thallium bismuth telluride [R-3m, rhombohedral] was studied in r²SCAN+rVV10, where its avg. on-site spring constant k of Tl equals 25 N/m, its avg. on-site spring constant k of Bi equals 61 N/m and its avg. on-site spring constant k of Te equals 60 N/m.
O24P6Sn3W [R3, rhombohedral] was studied in r2SCAN, where its valence-band Fröhlich constant equals 10.2 and its average longitudinal optical (LO) phonon energy equals 77 meV.
Within r2SCAN, Mg2OS [Pmmn, orthorhombic] is found to have a constant-volume specific heat capacity at 298 K of 0.842 kJ/(kg K).
Within r²SCAN+U, MnO4Ta [C2/m, monoclinic] (at a temperature of 600 K) is found to have a phonon frequency below which 50% of the heat is carried for a grain size of 100 nm of 80 cm-1 and a phonon frequency below which 90% of the heat is carried for a grain size of 100 nm of 331 cm-1.
Within r2SCAN, Tl2SiSe3 [P-1] is found to have an rms displacement of Si along one axis at 0 K of 5.1 pm, an rms displacement of Si along one axis at 300 K of 12.7 pm, an rms displacement of Se along one axis at 0 K of 5.1 pm, an rms displacement of Se along one axis at 300 K of 15.4 pm, an rms displacement of Tl along one axis at 0 K of 4.9 pm and an rms displacement of Tl along one axis at 300 K of 19.1 pm.
Bi3AsTe3 [P21/m] was studied in r²SCAN+SOC (remark: The undoped crystal's own electrons and holes change the coefficient by 10 μV/K or more up to 10²⁰ per cm³ at 300 K, up to 10²¹ at 600 K and up to 10²¹ at 900 K, and the second set's often at heavier doping and lower temperature too. Those values, of which some even have their sign reversed, hang on the overlap, and on giving electrons and holes the same relaxation time. r2SCAN can close a real gap. HSE06 gives these bands no gap), where its intrinsic σ/τ at 300 K equals 9.5 ×10¹⁸ per Ω m s, its intrinsic σ/τ at 600 K equals 17 ×10¹⁸ per Ω m s and its intrinsic σ/τ at 900 K equals 28 ×10¹⁸ per Ω m s.
NiSeS [P213] (at 600 K) was studied in r2SCAN, where its phononic part of the thermal conductivity equals 3.6 W/mK, its phonon thermal conductivity of the isotopically pure crystal equals 3.7 W/mK, its lattice contribution to the thermal conductivity with 100 nm grains equals 2.8 W/mK, its lattice thermal diffusivity α_L equals 1.5 mm²/s, its heat capacity at constant volume (C_v) equals 2.41 MJ/(m³ K) and its mode-heat-capacity-weighted average anharmonic linewidth as a percentage of frequency equals 2.4.
Within r²SCAN+rVV10, arsenic triselenide [P-1, triclinic] (at a temperature of 300 K) is found to have a phonon frequency below which 50% of the heat is carried for a grain size of 100 nm of 29 cm-1 and a phonon frequency below which 90% of the heat is carried for a grain size of 100 nm of 103 cm-1.
Within r²SCAN+rVV10, BiScSe3 [P21/m, monoclinic] (at a temperature of 300 K) is found to have a median mean free path of heat-carrying phonons of 36 nm, a median phonon group velocity (heat-carrying modes) of 1.7 km/s and a median lifetime of heat-carrying phonons of 21 ps.
Electrons in the conduction band of Br8Hg2PdRb2 [C2/m, monoclinic] was studied in HSE06+SOC, where its 600 K Seebeck coefficient when doped to 1e+18 carriers per cubic centimeter equals -700 μV K⁻¹, its 600 K Seebeck coefficient when doped to 1e+19 carriers per cubic centimeter equals -501 μV K⁻¹, its 600 K Seebeck coefficient when doped to 1e+20 carriers per cubic centimeter equals -302 μV K⁻¹ and its 600 K Seebeck coefficient when doped to 1e+21 carriers per cubic centimeter equals -95 μV K⁻¹.
CdCuDy [P-62m, hexagonal] was studied in r2SCAN, where its Δa/a (%) per 1% ΔV/V equals 0.31 and its percent expansion of the c axis for 1% volume expansion equals 0.38.
The Ti 2p core level of pyrochlore Lu2Ti2O7 [Fd-3m] (reference: titanium, in space group 194) was studied in r2SCAN, where its binding energy with respect to the top of the valence band equals 455.43 eV, its core-electron binding energy shift (ΔCEBE) equals 1.63 eV, its initial-state CLS equals -0.17 eV and its screening contribution to the core-level shift equals 1.80 eV.
Within r2SCAN, yttrium oxyfluoride [Pnma, orthorhombic] is found to have a mean phonon frequency ⟨ω⟩ for Y atoms of 202 cm-1, a mean phonon frequency ⟨ω⟩ for O atoms of 441 cm-1 and a mean phonon frequency ⟨ω⟩ for F atoms of 254 cm-1.
Within r2SCAN, the boron 1s core state in B4Ru4Sc [I41/acd, tetragonal] (reference: ZrB2, in space group 191) is found to have a binding energy E_B (E_F = 0) of 187.53 eV, a core-electron binding energy shift (ΔCEBE) of -0.37 eV, an initial-state CLS of -0.13 eV and a screening contribution to the core-level shift of -0.24 eV.
BiCa2OSbSr2 [I4mm, tetragonal] was studied in r²SCAN+SOC (remark: The undoped crystal's own electrons and holes change the coefficient by 10 μV/K or more up to 10¹⁸ per cm³ at 900 K, and the second set's often at heavier doping and lower temperature too. Those values hang on the gap, and on giving electrons and holes the same relaxation time. r2SCAN usually makes a gap too narrow. HSE06 gives these bands a gap of 0.90 eV), where its intrinsic carrier conc. (T = 600 K) equals 1.6e+16 per cm³ and its intrinsic carrier conc. (T = 900 K) equals 3.4e+17 per cm³.
luzonite-type Ga3InP4 [P-43m, cubic] was studied in r2SCAN, where its largest longitudinal piezoelectric stress constant equals 0.12 C/m2, its maximum d_33 over all directions equals 1.0 pC/N, its largest shear piezoelectric strain coefficient equals 1.7 pC/N, its magnitude of the hydrostatic piezoelectric coefficient d_h equals 0.0 pC/N, its effective g_33 along the optimum direction equals 9.4 mV m/N and its maximum k_t² equals 0.1 %.
C2CaO6Sn [R-3, rhombohedral] was studied in r2SCAN, where its cell volume per atom equals 13.2 Å3/atom.
Ba4Si2Te5Se3 [P1] was studied in r²SCAN+SOC, where its intrinsic σ/τ at 900 K equals 0.00022 ×10¹⁸ per Ω m s.
Free holes in AgCa2Si3 [Fmmm, orthorhombic] was studied in HSE06+SOC, where its 900 K Seebeck coefficient when doped to 1e+18 carriers per cubic centimeter equals -10 μV K⁻¹, its 900 K Seebeck coefficient when doped to 1e+19 carriers per cubic centimeter equals -10 μV K⁻¹, its 900 K Seebeck coefficient when doped to 1e+20 carriers per cubic centimeter equals -10 μV K⁻¹ and its 900 K Seebeck coefficient when doped to 1e+21 carriers per cubic centimeter equals -1 μV K⁻¹.
BaCaSi [Pnma] was studied in r2SCAN, where its average electronic contribution to the dielectric constant equals 14.07.
Within r2SCAN, Ba5Pt2O9 [P321] (at 600 K) is found to have a phononic part of the thermal conductivity of 1.1 W/mK, a phonon thermal conductivity of the isotopically pure crystal of 1.1 W/mK, a lattice contribution to the thermal conductivity with 100 nm grains of 1.0 W/mK, a lattice thermal diffusivity α_L of 0.47 mm²/s, a heat capacity at constant volume (C_v) of 2.37 MJ/(m³ K) and a mode-heat-capacity-weighted average anharmonic linewidth as a percentage of frequency of 4.5.
Within r2SCAN, the Hf 4f core level of HfMoGe [Pnma] (reference: hafnium, in space group 194) is found to have a binding energy E_B (E_F = 0) of 14.63 eV, a core-electron binding energy shift (ΔCEBE) of 0.43 eV, an initial-state CLS of 0.29 eV and a screening contribution to the core-level shift of 0.14 eV.
Within r²SCAN+SOC, ZnSnSbP [Cc] (remark: The undoped crystal's own electrons and holes change the coefficient by 10 μV/K or more up to 10¹⁸ per cm³ at 600 K and up to 10¹⁹ at 900 K, and the second set's often at heavier doping and lower temperature too. Those values hang on the gap, and on giving electrons and holes the same relaxation time. r2SCAN usually makes a gap too narrow. HSE06 gives these bands a gap of 0.91 eV) is found to have a Seebeck coefficient α without doping (third most conductive axis, T = 300 K) of -735 μV K⁻¹, a Seebeck coefficient α without doping (third most conductive axis, T = 600 K) of -395 μV K⁻¹ and a Seebeck coefficient α without doping (third most conductive axis, T = 900 K) of -285 μV K⁻¹.
Cu3TaTe3Se [R3m] was studied in r²SCAN+SOC (remark: The undoped crystal's own electrons and holes change the coefficient by 10 μV/K or more up to 10¹⁸ per cm³ at 900 K, and the second set's often at heavier doping and lower temperature too. Those values hang on the gap, and on giving electrons and holes the same relaxation time. r2SCAN usually makes a gap too narrow. HSE06 gives these bands a gap of 1.60 eV), where its intrinsic σ/τ along the a axis at 600 K equals 8.7e-05 ×10¹⁸ per Ω m s, its intrinsic σ/τ along the a axis at 900 K equals 0.0065 ×10¹⁸ per Ω m s, its intrinsic c-axis conductivity per unit relaxation time (σ_c/τ) at T = 600 K equals 6.8e-05 ×10¹⁸ per Ω m s and its intrinsic c-axis conductivity per unit relaxation time (σ_c/τ) at T = 900 K equals 0.0056 ×10¹⁸ per Ω m s.
GaSe3Si [P-31m, trigonal] was studied in r²SCAN and r²SCAN+rVV10, where its ε_s equals 16.4.
Within r2SCAN, stannite copper zinc silicon selenide is found to have a constant-volume specific heat capacity at 298 K of 0.346 kJ/(kg K).
Within r²SCAN+U, CaGaMnO5Sr [C2, monoclinic] (at a temperature of 300 K) is found to have a 50% thermal conductivity accumulation frequency of 62 cm-1 and a 90% thermal conductivity accumulation frequency of 246 cm-1.
Within r2SCAN, SbSc2Se [Pmmn, orthorhombic] is found to have a T_c using a Morel–Anderson pseudopotential μ* of 0.10 of 0.00 K and a T_c using a Morel–Anderson pseudopotential μ* of 0.16 of 0.00 K.
Within r²SCAN+U and HSE06, O6Ta2V [C2/m, monoclinic] is found to have a highest polar LO phonon frequency of 875 cm-1.
Electrons in the conduction band of F6GaY [Fm-3m, cubic] was studied in r²SCAN+SOC, where its 300 K Seebeck coefficient when doped to 1e+18 carriers per cubic centimeter equals -430 μV K⁻¹, its 300 K Seebeck coefficient when doped to 1e+19 carriers per cubic centimeter equals -237 μV K⁻¹ and its 300 K Seebeck coefficient when doped to 1e+20 carriers per cubic centimeter equals -82 μV K⁻¹.
Within r²SCAN+rVV10, Hf3ZrS8 [R-3m] is found to have a square root of the per-axis mean-square displacement (MSD) of Hf at 0 K of 0.035 Å, a square root of the per-axis mean-square displacement (MSD) of Zr at 0 K of 0.042 Å and a square root of the per-axis mean-square displacement (MSD) of S at 0 K of 0.049 Å.
NiRuSb2Ti2 [I-42d, tetragonal] was studied in HSE06+SOC, where its thermoelectric power of the undoped crystal at 600 K equals 1 μV K⁻¹ and its thermoelectric power of the undoped crystal at 900 K equals 5 μV K⁻¹.